DFT results

formula & symmetry & method & remark & result & expt. \\
\hline
Al1 Fe2 Ge1 & P4/mmm, #123 & PET-OMat-S (machine-learned potential) & - & volume 11.7 Å^3/atom & - \\
NbPt2Cu & P4/mmm & HSE & without LO-TO splitting & highest optical phonon frequency at Γ 193 cm⁻¹ & - \\
W3Ir5 & Amm2 & GGA-PBEsol & - & wavenumber of the lowest-lying optical phonon at the Brillouin zone centre (negative if imaginary) 104.0 cm⁻¹ & - \\
Al1 N6 Sc5 & Cmmm, #65 & PET-OMat-S (machine-learned potential) & - & formation energy per atom -1.78 eV/atom & - \\
C1 N3 V1 W3 & P3m1, #156 & GGA-PBEsol & - & formation energy per atom -0.50 eV/atom & - \\
Zn₂SiO₄ (zinc silicate) & Cmmm, #65 & HSE & - & computed E_gap 3.78 eV & Zn2SiO4 (willemite, R-3): band gap = 5.4 eV \\
Ni6 Ta1 Tl1 & P4/mmm, #123 & HSE & - & computed E_gap 0.00 eV & - \\
Pt1 Rh1 & R3̄m, #166 & GGA-PBEsol & - & formation energy per atom 0.00 eV/atom & - \\